compound	system	method	remark	ΔE_ZPE‡ (forward, H) [eV]	ΔZPE of the forward barrier for D [eV]	zero-point energy correction to the reverse barrier for hydrogen [eV]	ΔZPE of the reverse barrier with deuterium [eV]	reaction ZPE change, products minus reactants, with ¹H [eV]	difference in zero-point energy between products and reactants, with deuterium [eV]
SiO2/Si0.75Ge0.25(001) strained to Si	Si dangling bond (backed by two Si and one Ge, a centre of the Pb family) near the interface, 0.9 Å into the Si0.75Ge0.25 from interface 1, total charge +1, reaction: Si-H + H on an anion → bare Si + H2	DFT (r2SCAN)	one path at one site in one model; the reactants have a lower arrangement; a lower spin state wasn't relaxed; only H's modes are counted; the same calculation in HSE06 missed its lab check	-0.131	-0.093	0.017	0.012	-0.148	-0.105
a regular Ga-O bond near the interface of amorphous Al2O3 on amorphous InGaZnO4	2.3 Å into the amorphous InGaZnO4 from interface 1, total charge 0, reaction: among the atoms of Ga-O + HF, a step that breaks Ga-O and O-H and forms O-H	DFT (r2SCAN)	one path at one site in one model; a more direct path may be much lower; only H's modes are counted; not checked against measurements	-0.066	-0.047	-0.063	-0.045	-0.003	-0.002
dangling bond on a Ga atom back-bonded to two As and one O, near the interface between Al2O3 and GaAs(001) terminated by Ga	0.5 Å into the GaAs from interface 2, the lower cation-terminated (001) face of GaAs against Al2O3, total charge 0, reaction: among the atoms of Ga• + HCl, a step that breaks Ga-As, O-Al, O-Al and O-H and forms Ga-H, Al-O and O-Al	DFT (r2SCAN)	one path at one site in one model; a more direct path may be much lower; an end point may not be fully relaxed; may include a change elsewhere in the stack; more than one step, with one saddle converged; the path dips below its end; only H's modes are counted; not checked against measurements	-0.118	-0.084	0.030	0.021	-0.149	-0.105
oxygen atom at a regular site near the amorphous Al2O3/amorphous In3GaZn2O8 interface	1.1 Å into the amorphous In3GaZn2O8 from interface 1, total charge +1, reaction: O-H → H on another O, sought towards the channel's middle	DFT (r2SCAN)	one path at one site in one model; may include a change elsewhere in the stack; only H's modes are counted; not checked against measurements	-0.131	-0.092	-0.132	-0.094	0.002	0.001
regular Al-Sn bond near the interface of amorphous Al2O3 on SnO(001)	0.7 Å into the SnO from interface 1, total charge 0, reaction: Al-Sn + H2 → Al-H + H-Sn	r2SCAN+rVV10	one path at one site in one model; the reactants have a lower arrangement; only H's modes are counted; not checked against measurements	-0.041	-0.029	-0.064	-0.045	0.023	0.016
near-interfacial oxygen vacancy in the GeO2/Ge(001) system	5.1 Å into the amorphous GeO2 from interface 2, total charge 0, reaction: Ge-Ge + H2 → Ge-H + H-Ge	DFT (r2SCAN)	one path at one site in one model; may include a change elsewhere in the stack; only H's modes are counted; not checked against measurements	0.030	0.021	-0.059	-0.042	0.089	0.063
regular Si-O bond near the interface of HfO2/SiO2 on Si(001)	1.7 Å into the amorphous SiO2 from interface 1, the upper (001) face of Si against SiO2, total charge 0, reaction: among the atoms of Si-O + H2, a step that breaks Hf-H and H-H and forms O-H and Si-H	DFT (r2SCAN)	one path at one site in one model; a more direct path may be much lower; only H's modes are counted; not checked against measurements	0.026	0.018	-0.132	-0.093	0.157	0.111
an O vacancy near the interface of amorphous Al2O3 on amorphous InGaZn4O7	5.2 Å into the amorphous Al2O3 from interface 1, total charge +1, reaction: H in the O vacancy → the vacancy + H on a nearby anion	DFT (r2SCAN)	one path at one site in one model; more than one step, with one saddle converged; the products have a lower arrangement; only H's modes are counted, with one too many at the saddle; not checked against measurements	0.072	0.051	0.002	0.002	0.070	0.049
a Si dangling bond (backed by two N and one O) near the interface of Si4O5N2 on Si(001)	1.9 Å into the amorphous Si4O5N2 from interface 1, total charge 0, reaction: Si• + NH3 → Si-NH2 + H	DFT (r2SCAN)	one path at one site in one model; the bonds that change differ from those named; the released atom ends up bonded, not free; only H's modes are counted; not checked against measurements	-0.223	-0.158	-0.087	-0.061	-0.137	-0.097
an O vacancy near the interface of amorphous Al2O3 on β-Ga2O3(-201)	1.4 Å into the amorphous Al2O3 from interface 1, total charge 0, reaction: the O vacancy + H2 → 2 H on its cations	DFT (r2SCAN)	one path at one site in one model; only H's modes are counted, with one too many at the saddle; not checked against measurements	-0.100	-0.071	-0.159	-0.113	0.059	0.042
V_O defect in the interface region of a-HfO2 on a-InGa3Zn2O8	5.8 Å into the amorphous HfO2 from interface 1, total charge 0, reaction: the O vacancy + H2 → 2 H on its cations	DFT (r2SCAN)	one path at one site in one model; may include a change elsewhere in the stack; only H's modes are counted; not checked against measurements	-0.199	-0.141	-0.198	-0.140	-0.001	-0.001
a regular O atom near the interface of amorphous HfO2 on amorphous In2O3	6.5 Å into the amorphous In2O3 from interface 2, total charge +1, reaction: O-H → H on another O, sought towards the channel's middle	DFT (r2SCAN)	one path at one site in one model; may include a change elsewhere in the stack; a doubtful saddle; no saddle lies above both ends; only H's modes are counted; not checked against measurements	0.000	0.000	-0.001	-0.001	0.001	0.001